First-principles data

| Formula | Symmetry | Case | Theory | Remark | Result |
|---|---|---|---|---|---|
| wurtzite GaN | P63mc | Sc on Ga's site next to interstitial N, charge +1, spin 1, about Cs symmetry, nucleus: N with 4 Ga at 1.90 to 1.96 Å, 2.82 Å from the atom with the most spin, mean of 2 alike | DD-PBE0 on HSE06 geometries | - | ¹⁴N isotropic hyperfine coupling constant 3.55 MHz; ¹⁴N anisotropic hyperfine constant b (A∥ = a + 2b) 0.91 MHz; atomic spin population (Voronoi partitioning) 0.031 electrons |
| free-standing SnO$_2$(110) thin film (rutile, P42/mnm, 6 cation layers) | - | 2×1 cell, bare, doped with 2 In for Sn and 1 O vacancy per 43 Å² cell, dopants in the outermost cation layer | one-shot HSE06 on r²SCAN+rVV10 orbitals and geometries | not checked against measurements; the k-mesh can miss a band edge | ionization energy (IE) on the side nearer the dopant atoms 7.47 eV; ionization energy at the surface far from the dopants 8.30 eV; electron affinity (E$_{vac}$ − E$_C$), near-dopant face 5.42 eV; depth of the conduction band minimum below the vacuum level of the far face 6.25 eV; calculated energy band gap (counting any surface states) 2.05 eV |
| α-quartz SiO2 | P3221 | S on O's site next to interstitial H, charge 0, spin 1/2, about C1 symmetry, nucleus: O with 2 Si at 1.61 Å, 2.57 Å from the atom with the most spin | r²SCAN on HSE06 geometries | this charge is never the stable one; in a test radical the isotropic part was over 25% off the all-electron value | ¹⁷O Fermi contact term -8.38 MHz; uniaxial hyperfine constant b of the oxygen-17 nucleus (A∥ = a + 2b) -3.54 MHz |
| the reaction Rh(EtCp)(chd)* → Rh(chd)* + (EtCp)* on Rh(111) precovered with 10.2 H per nm² | - | 1.57 nm² cell, chd: 1,3-cyclohexadiene | harmonic transition-state theory on RPBE//rev-vdW-DF2 | DFT didn't follow the whole path; the saddle is mainly another motion than the bond's breaking; may be too fast, as any rise to the separated fragments isn't counted; the reactant is unbound in this method, so this means little | log10 of the forward rate coefficient in s⁻¹ at 200 °C 0.0; log10 of the forward rate coefficient in s⁻¹ at 300 °C 2.1; log10 of the forward rate coefficient in s⁻¹ at 400 °C 3.6 |
| Mg3CdTe4 | P-43m | As on Te's site, an ordered alloy, in the growth that favours it most, with chemical potentials relative to the elements of -0.09 eV for As and -0.81 eV for Te | r²SCAN+rVV10 with HSE06 band edges | not checked against measurements | defect formation energy at the valence band maximum (q = +3) 1.26 eV; defect formation energy at the valence band maximum (q = +2) 1.16 eV; defect formation energy at the valence band maximum (q = +1) 1.06 eV; defect formation energy at the valence band maximum (q = -1) 2.09 eV; defect formation energy with E$_F$ halfway between the VBM and CBM 0.71 eV |
| molybdenum phosphide (MoP) | P$\bar{6}$m2, hexagonal | Os diffusion by exchange with a vacancy, on Mo's site, paired with a vacancy of Mo | optB86b-vdW on r²SCAN geometries | the same calculation in r2SCAN missed its lab check; a structure wasn't relaxed in its final electronic state | Q at fixed vacancy concentration 3.75 eV |
| free-standing wurtzite (P6_3mc) GaN(0001) slab with 7 cation layers | - | 2×2 cell, with 3 × (OH⁻ added on the positive face and H⁺ added on the negative face), doped with 1 Sc for Ga per 35 Å² cell, dopants in the outermost cation layer at the polarization's positive face | r²SCAN on r²SCAN+rVV10 geometries | not checked against measurements; sensitive to the arrangement of H | vacuum-level step change ΔΔE_vac (doped minus undoped, positive minus negative side of the polarisation) 0.18 eV |
| oxygen vacancy near the a-La$_2$O$_3$/a-SiO$_2$ interface | - | 0.5 Å into the amorphous La2O3 from interface 1 | r²SCAN | one site in one model; the glass itself may hold the carrier; a nearby site is lower; a lower state of another sort isn't counted; a lower structure may be missing; the same calculation in HSE06 missed its lab check | (+2/+1) charge transition level above the VBM of amorphous La$_2$O$_3$ 0.39 eV |